DFT results

r2SCAN run on In3S4Ta (No. 217) finished: ρ_calc = 4.87 g/cm³, formation energy ΔEcp relative to the most competing phases = 187 meV per atom, atomisation energy per atom = 4.04 eV per atom
r2SCAN run on Ni2Sc9Te8 (No. 164) finished: ρ_calc = 5.65 g/cm³, formation energy ΔEcp relative to the most competing phases = 30 meV per atom, atomisation energy per atom = 4.53 eV per atom, density of states at the Fermi energy = 0.81 per eV per atom
r2SCAN+U run on Cl6K2MnPd (No. 14) finished: ρ_calc = 3.05 g/cm³
r2SCAN run on LiMgB (P63/mmc) finished: ρ_calc = 1.50 g/cm³, formation energy ΔEcp relative to the most competing phases = 66 meV per atom, atomisation energy per atom = 3.25 eV per atom, density of states at the Fermi energy = 0.26 per eV per atom